Simulation summary

Crystal	Space group	System	observed	Method	Remark	Result
MnZnSn	P4/nmm	on the lattice of MnZnGe	-	r2SCAN	-	wavenumber of the lowest-lying optical phonon at the Brillouin zone centre (negative if imaginary) 97.28 1/cm
AgInSTe	I2$_1$2$_1$2$_1$	-	-	r²SCAN+D3(BJ)	doubtful: it includes the strain energy of another functional's geometry	formation energy per atom -0.44 eV/atom
ordered Ga$_{0.4}$Al$_{0.6}$P	R3m	-	-	PBEsol	-	average volume per atom 20.3 Å³ per atom
Li2RaPbSe4	No. 121	-	-	HISS	-	bulk modulus B$_0$ 33 GPa
Li2PbGeS4	I-42m	+2.4% uniaxial strain along [001]	unstrained Li2PbGeS4 (tetragonal, I-42m): band gap 2.41 eV	PBEsol+SOC	-	calculated band gap E$_g$ 1.43 eV
Ru$_2$NiAl$_3$	P$\bar{3}$m1	at 5 GPa	-	HSE06	-	calculated band gap E$_g$ 0.00 eV
Au4CuIn	C2/m	-	-	r²SCAN+SOC	-	density of states N(E) averaged over approximately E$_F$ ± 0.2 eV 0.297 states/eV per atom
CsNaMg$_2$P$_2$	P4mm	-	-	PBEsol	-	average volume per atom 26.4 Å³ per atom